formula & space group & case & theory & remark & result \\
\hline
Si5CGe4 & P1 & P substituting for Ge (site 4 of 4), 1 in 12 & r²SCAN & doubtful: the cells may differ in a second way, such as a distortion that only some of them made, so their differences needn't come from the stated change & lattice constant a 3.821 Å; lattice constant b 5.250 Å; lattice constant c 9.942 Å; mean distance from the doped site to its nearest neighbour 1.782 Å; change in volume per atom 0.047 % \\
Sc2TiZn3 & P4/mmm & (110) surface, 13.7 Å film & r²SCAN & - & density of states within about 0.2 eV of the Fermi level 1.028 states/eV per atom \\
tetragonal NbTe4 & P4/mcc & (100)-oriented surface, 19.5 Å thin film & AM05 & - & surface energy 0.13 J/m² \\
SrTeO4 & - & slab model of the (100) surface, thickness ≈ 8 Å, Se substituted for the outermost O & HSE & - & electron affinity 4.57 eV \\
monoclinic MoWS2Se2 & C2/m & - & r²SCAN & doubtful: it includes the strain energy of another functional's geometry & formation energy -0.79 eV per atom \\
tetragonal SrCsTeF & P4/nmm & - & vdW-DF3-opt2 & - & bulk modulus 28 GPa \\
hexagonal PdPt3 & P63/mmc & - & HSE & - & theoretical band gap 0.00 eV \\
thortveitite-type Co2P2O7 & - & (110)-oriented surface, 5.0 Å thin film & GGA-PBEsol & doubtful: the cell's symmetry or starting geometry may have kept it from a lower structure & surface energy 0.46 J/m² \\
monoclinic Zn5CuHf6 & C2/m & neutral Hf antisite on the Zn site (HfZn) (site 3 of 3), cell size N_atoms = 24 & HSE03 & - & density of states within about 0.4 eV of the Fermi level 0.766 states/eV per atom \\
Ba2Cu3VS6 & C2/c & - & mTASK & - & theoretical widest gap near the Fermi level 0.968 eV; theoretical gap between filled and empty levels 0.968 eV \\
Ti3RhIr8 & P2/m & - & r²SCAN & - & mean distance from Ir to its 12 nearest neighbours 2.721 Å \\
tetragonal GaBaSbF & P4/nmm & (100)-oriented surface, 7.2 Å thin film & r²SCAN & doubtful & density of states within about 0.2 eV of the Fermi level 0.223 states/eV per atom \\
tetragonal Al6CuCoPt4 & I4/mmm & - & r²SCAN & - & formation energy -0.79 eV per atom \\
rhombohedral In2IrBa & R3m & (11-20)-oriented surface, 7.0 Å thin film & GGA-PBEsol & - & work function 2.75 eV \\
Zr3CoSi2 & Pnma & (001) surface, 10.3 Å film & HSE & doubtful: it includes the strain energy of another functional's geometry & surface energy 1.97 J/m² \\
perovskite CrYO3 & - & (001)-oriented surface, 5.2 Å thin film & PBEsol+U & not the ground state; doubtful: it includes the strain energy of another functional's geometry & surface energy 1.79 J/m² \\